Simulation summary

- oxygen vacancy with an added fluorine atom near the interface of SiO$_2$ deposited on the polar faces of GaN, 1.4 Å into the amorphous SiO2 from interface 2, the N face, (000-1), of GaN against SiO2: HISS (remark: one site in one model; its depth differs with its charge; not checked against measurements) binding energy relative to an isolated F atom with the Fermi level at the conduction band minimum of GaN (positive = bound) 4.53 eV